{"compound": "gas-phase dissociation NbCl4(OiPr)⁻ → NbCl3(OiPr)⁻ + Cl", "method": "ωB97M-V//ωB97X-D3(BJ)", "remark": "not checked against measurements", "dissociation energy at 0 K [eV]": 4.11}
{"compound": "unimolecular decomposition [GaCl2(NiPr2)]⁺ → GaCl2 + [NiPr2]⁺ (rearranged) in the gas phase", "method": "ωB97M-V//ωB97X-D3(BJ)", "remark": "not checked against measurements; the ion is at best metastable", "dissociation energy at 0 K [eV]": -0.13}
{"compound": "gas-phase dissociation SnMe3(NiPr2)⁻ → SnMe3⁻ + NiPr2", "method": "ωB97M-V//ωB97X-D3(BJ)", "remark": "not checked against measurements; the ion is at best metastable", "dissociation energy at 0 K [eV]": 0.56}
{"compound": "gas-phase dissociation Ni(OH)(dmap)⁺ → Ni(OH)⁺ + dmap", "system": "dmap: 1-dimethylamino-2-propoxo", "method": "ωB97M-V//ωB97X-D3(BJ)", "remark": "not checked against measurements", "dissociation energy at 0 K [eV]": 4.67}
{"compound": "gas-phase dissociation TiCl3(hmds)⁺ → TiCl3⁺ + hmds", "system": "hmds: bis(trimethylsilyl)amido", "method": "ωB97M-V//ωB97X-D3(BJ)", "remark": "not checked against measurements", "dissociation energy at 0 K [eV]": 3.85}
{"compound": "gas-phase dissociation LaCp2(SH)⁺ → LaCp2⁺ + SH", "method": "ωB97M-V//ωB97X-D3(BJ)", "remark": "not checked against measurements", "dissociation energy at 0 K [eV]": 0.86}
{"compound": "the gas-phase dissociation NiMe2(cod)⁻ → NiMe(cod) + CH3⁻", "system": "cod: 1,5-cyclooctadiene", "method": "ωB97M-V//ωB97X-D3(BJ)", "remark": "not checked against measurements; the double hybrid and the other functionals disagree", "dissociation energy at 0 K [eV]": 2.23}
{"compound": "the gas-phase dissociation Zr(NH2)(NMe2)⁺ → Zr(NH2) + NMe2⁺ (rearranged)", "method": "ωB97M-V//ωB97X-D3(BJ)", "remark": "not checked against measurements; a ground state's spin is unsure", "dissociation energy at 0 K [eV]": 3.80}
{"compound": "the gas-phase dissociation B(NMe2)2⁺ → B(NMe2) + NMe2⁺ (rearranged)", "method": "ωB97M-V//ωB97X-D3(BJ)", "remark": "not checked against measurements", "dissociation energy at 0 K [eV]": 4.10}
{"compound": "the gas-phase dissociation VEt4⁺ (rearranged) → VEt3⁺ (rearranged) + C2H5", "method": "ωB97M-V//ωB97X-D3(BJ)", "remark": "not checked against measurements", "dissociation energy at 0 K [eV]": 2.75}
{"compound": "gas-phase dissociation SiCpH2⁻ → SiH2 + Cp⁻", "method": "ωB97M-V//ωB97X-D3(BJ)", "remark": "not checked against measurements", "dissociation energy at 0 K [eV]": 1.79}
{"compound": "gas-phase dissociation Cu(nacnac)(OH2)⁺ → Cu(OH2)⁺ + nacnac", "system": "nacnac: N,N'-dimethyl-2,4-pentanediiminato", "method": "ωB97M-V//ωB97X-D3(BJ)", "remark": "not checked against measurements; a structure keeps a stray imaginary mode", "dissociation energy at 0 K [eV]": 3.71}